First-principles data

La2ZnBi4 (P-4m2) by r2SCAN+rVV10 -> formation energy per atom -0.8 eV/atom
CdSiN2 (I-42d) by r2SCAN with the gap of HSE06, with independent particles -> extinction coefficient k of the film at 193 nm 1.07, thin-film refractive index (n) at λ = 193 nm 2.67
Pd2CuSi4 (R-3m) by anisotropic Eliashberg theory in PBEsol -> anisotropic Eliashberg Tc 6.4 K
AgBi3 (R-3m) by r2SCAN+rVV10 -> volume 29 Å3/atom
MgIr2 (P63/mmc) by r2SCAN+rVV10 -> magnetic moment 0.0 μB/atom
MgHf4N5 (C2/m) by r²SCAN -> magnetic moment 0.0 μB/atom
Ga2SiTe (I-42d) by Boltzmann equation in r2SCAN+rVV10 -> relative coherence contribution to the lattice thermal conductivity at 300 K (BTE, r2SCAN) 0.82 %, anisotropy factor κ_lat(max)/κ_lat(min) at T = 300 K from the BTE with the r2SCAN meta-GGA 1.15, worst-direction phonon thermal conductivity kph at 300 K (Boltzmann transport, r2SCAN) 11.13 W/m·K, average relative linewidth ⟨Γ/ω⟩ at 300 K from the r2SCAN phonon Boltzmann equation 0.59 %, BTE-calculated mean phonon thermal conductivity κph at 300 K using the r²SCAN functional 12.21 W/m·K
Ba(OH)2 (P21/c) by HSE06 -> calculated energy gap 6.4 eV
CuCd2(PO4)2 (P-1), temperature: 300, mass of: Cd, mass: 24.3 by Boltzmann equation in the hybrid HSE06, with Cd's mass set to 24.3 -> HSE06-BTE average phonon linewidth normalized by frequency at 300 K with mass substitution on one element 2.31 %, coherence fraction κC/κL at 300 K (HSE06 phonon BTE, one element's mass changed) 5.97 %, four-phonon scattering fraction for heat-carrying phonons at 300 K (BTE, HSE06, one element's mass changed) 16.2 %, MFP above which phonons carry half of the heat at 300 K (HSE06 Boltzmann transport, mass of one element altered) 35.5 nm
L12 Cu3Ag (Pm-3m), (111) face by r²SCAN -> surface energy σ 1.3 J/m2
Ra4Hf3TiO12 (P4/mmm) by G0W0 with spin-orbit coupling -> calculated energy gap 3.4 eV
Hg2CdZnS4 (I-42m) by r2SCAN+rVV10 -> magnetic moment 0.0 μB/atom